Within PET-MAD-S 1.6+D3(BJ) (machine-learned potential), orthorhombic BSeF (Amm2, No. 38) (remark: without LO-TO splitting) is found to have a highest Γ-point phonon frequency of 1334 cm^-1.

Within GGA-PBEsol, trigonal AlIn2P2Sb (P3m1, No. 156) is found to have a volume of 27 Å^3/atom.